Computed values

Crystal; Space group; System; Method; Remark; Result
NbTaTi2C3; R3m; (11-20) surface plane, 4.6 Å film; HSE06; doubtful: it includes the strain energy of another functional's geometry; surface energy 3.43 J/m2
wurtz-stannite CdAg2SiS4; -; tungsten on the cadmium site, 1 in 4; r²SCAN+rVV10; doubtful: it includes the strain energy of another functional's geometry; substitution energy 4.05 eV
Na2K3RbAs2; P3m1; -; TASK; -; "theoretical widest gap near the Fermi level 1.872 eV; theoretical gap between filled and empty levels 1.872 eV"
IrB2; Pmmn; (001) surface, 8.0 Å film; GGA-PBEsol; -; density of states within about 0.2 eV of the Fermi level 0.402 states/eV per atom